crystal, symmetry, case, theory, remark, formation energy per atom [eV per atom], expt.
PbAtI, Cm, -, rVV10, -, -0.84, -
GaAl3Pd2La2Ge2, C2, -, r²SCAN, -, -0.78, -
SnNiBa, P213, -, GGA-PBEsol, -, -0.47, -
VWPd4, P4/mmm, -, N12, doubtful: it includes the strain energy of another functional's geometry, -0.13, -
ZnBa2O3, C2/c, -, HSE06, -, -2.28, -
indium phosphide, P42/mnm, -, PET-OMat-S (machine-learned potential), -, -0.18, "InP (F-43m): formation enthalpy = -88.7 kJ/mol, or -0.46 eV/atom (298 K)"
Fe2ErSi2, I4/mmm, -, GGA-PBEsol, -, -0.71, -
FeReP, Pnma, -, TM, doubtful: it includes the strain energy of another functional's geometry, -0.48, -
HfPd5Al, P4/mmm, -, optB88-vdW, doubtful: it includes the strain energy of another functional's geometry, -0.81, -
Mo4W4V3NbTa4, Amm2, -, r²SCAN, -, -0.09, -
Al4In2PSb5, Aem2, -, MACE-MPA-0+D3(BJ) (machine-learned potential), -, -0.11, -
PdPt4La, P6/mmm, -, PET-OMat-S (machine-learned potential), -, -0.76, -
FrKScAgCl6, F-43m, -, TPSS, -, -1.78, -
Sn2Al3CoZr3, P-62m, -, HSE06, doubtful: it includes the strain energy of another functional's geometry, -0.53, -
AlNi3U2, P63/mmc, -, SevenNet-0 (machine-learned potential), -, -0.33, -
Al2Mo3C, P4132, -, MS1, doubtful: it includes the strain energy of another functional's geometry, -0.14, -
SnPb4SSe4, R3m, -, r²SCAN, -, -0.62, -
CuAgLa, C2/m, -, PET-OMAD-S (machine-learned potential), -, -0.23, -
IrBaP, Cmce, -, r2SCAN+SOC, doubtful: it includes the strain energy of another functional's geometry, -1.10, -
Ag5Al2, I4/mmm, -, r2SCAN+D3(BJ)-ATM, -, -0.03, -
ordered K1.75Na0.25O, Imm2, -, r2SCAN+D3(BJ), doubtful: it includes the strain energy of another functional's geometry, -1.19, -
LuYCl3F3, Fmm2, -, GGA-PBEsol, -, -3.15, -
Nb3WSe8, Cm, "sheet, 1 layer", OFR2, doubtful: it includes the strain energy of another functional's geometry, -0.82, -
Al4Pt2Ru, R-3m, -, GGA-PBEsol, -, -0.94, -